DFT results

Formula & Case & Method & Remark & Result \\
\hline
clean (110) surface of tungsten & reaction [C4H3N]H* + MoCl5 → [C4H3N]MoCl4* + HCl at a full inhibitor layer of pyrrole (bound by pyrrole → C4H4N* + ½ H2; 4.7 per nm²), simulation cell cross-section 1.48 nm² & rev-vdW-DF2//r2SCAN+rVV10 & not checked against measurements; from a constrained structure, not a true saddle & transition-state energy referenced to the reactants at infinite separation -0.51 eV \\
antipolar Pbca phase of ZrO₂ with Y and Nb substituted on 6.25% and 6.25% of the cation sites, respectively & -2% biaxial strain relative to the polar phase's (001) plane, lowest-energy orientation for this phase, one Zr₂₈Y₂Nb₂O₆₄ SQS cell & HSE06 on r2SCAN+rVV10 geometries & not checked against measurements & total energy relative to the ferroelectric orthorhombic (Pca2_1) film -30.7 meV per formula unit \\